{"compound": "BaMg2SeS2", "space_group": "#71", "system": "uniaxial strain ε = +3% along [001]", "method": "DFT (LDA)", "energy relative to the unstrained cell [meV/atom]": 5.312, "uniaxial stress, positive in tension [GPa]": 2.521}
{"compound": "ZnCd2C3N6", "space_group": "#12", "system": "(010) biaxial strain, ε = +1%", "method": "PET-MAD-S 1.6 (machine-learned potential)", "energy relative to the unstrained cell [meV/atom]": 1.603, "mean in-plane stress, positive in tension [GPa]": 2.072}
{"compound": "SrPdF6", "space_group": "#225", "system": "(001) biaxial strain, ε = +1%", "method": "PET-MAD-S 1.6 (machine-learned potential)", "energy relative to the unstrained cell [meV/atom]": 1.638, "mean in-plane stress, positive in tension [GPa]": 1.265}
{"compound": "MgHgS2", "space_group": "#156", "system": "uniaxial [1-100] strain of +2.25%, laterally clamped", "method": "r2SCAN+D3(BJ)", "energy relative to the unstrained cell [meV/atom]": 3.157, "uniaxial stress, positive in tension [GPa]": 1.865}
{"compound": "Ga4SiO8", "space_group": "#12", "system": "(001) biaxial strain, ε = +3%", "method": "DFT (PBEsol)", "energy relative to the unstrained cell [meV/atom]": 19.21, "mean in-plane stress, positive in tension [GPa]": 9.565}
{"compound": "wurtzite zinc telluride", "space_group": "#186", "system": "+1.5% biaxial strain in (10-10), no Poisson relaxation", "method": "DFT (PBEsol)", "energy relative to the unstrained cell [meV/atom]": 4.494, "mean in-plane stress, positive in tension [GPa]": 1.663}
{"compound": "MgC2", "space_group": "P42/mnm", "system": "+1% biaxial strain in the (001) plane", "method": "DFT (LDA)", "energy relative to the unstrained cell [meV/atom]": 1.603, "mean in-plane stress, positive in tension [GPa]": 2.375}
{"compound": "SiTe2 (silicon ditelluride)", "space_group": "#122", "system": "uniaxial strain ε = +0.8% along [001]", "method": "PET-OMat-S (machine-learned potential)", "energy relative to the unstrained cell [meV/atom]": 0.064, "uniaxial stress, positive in tension [GPa]": 0.072}
{"compound": "CdHgSeTe", "space_group": "#6", "system": "uniaxial strain ε = -1.6% along [001]", "method": "Stillinger-Weber (force field)", "energy relative to the unstrained cell [meV/atom]": 1.283, "uniaxial stress, positive in tension [GPa]": -0.818}
{"compound": "PbSn5Se6", "space_group": "C2/m", "system": "+1.2% shear strain between [001] and [010]", "method": "PET-OMat-S (machine-learned potential)", "energy relative to the unstrained cell [meV/atom]": 0.304, "shear stress [GPa]": 0.292}
{"compound": "CaZnP", "space_group": "#12", "system": "uniaxial strain ε = +3% along [010]", "method": "r2SCAN+rVV10", "energy relative to the unstrained cell [meV/atom]": 4.339, "uniaxial stress, positive in tension [GPa]": 2.138}
{"compound": "BSeCl", "space_group": "#38", "system": "uniaxial strain ε = -1% along [010]", "method": "PET-OMAD-S+D3(BJ) (machine-learned potential)", "remark": "doubtful: it relaxed to a cell whose proportions differ from the given one's by over 8%", "energy relative to the unstrained cell [meV/atom]": 0.197, "uniaxial stress, positive in tension [GPa]": -0.239}
{"compound": "Ba3SrNb2O9", "space_group": "#164", "system": "+2.4% biaxial strain in (0001), no Poisson relaxation", "method": "DFT (PBEsol)", "energy relative to the unstrained cell [meV/atom]": 13.79, "mean in-plane stress, positive in tension [GPa]": 5.609}
{"compound": "In3BN2P2", "space_group": "#115", "system": "(001) biaxial strain, ε = +1.5%", "method": "HISS+SOC", "energy relative to the unstrained cell [meV/atom]": 4.144, "mean in-plane stress, positive in tension [GPa]": 2.679}
{"compound": "Al4P3As", "space_group": "R3m", "system": "-0.5% biaxial strain in the (0001) plane", "method": "DFT (r2SCAN)", "energy relative to the unstrained cell [meV/atom]": 0.656, "mean in-plane stress, positive in tension [GPa]": -0.996}
{"compound": "RbCaH2F", "space_group": "#123", "system": "uniaxial strain ε = +0.8% along [100]", "method": "DFT (LDA)", "energy relative to the unstrained cell [meV/atom]": 0.232, "uniaxial stress, positive in tension [GPa]": 0.584}